{"formula": "Zn3CoN", "sg": "No. 123", "xc": "r2SCAN+rVV10", "remark": "doubtful: the cell and its end members may not have kept one structure", "Co4N–Zn4N mixing energy (Pm-3m endmembers as reference) [meV/atom]": -14.64}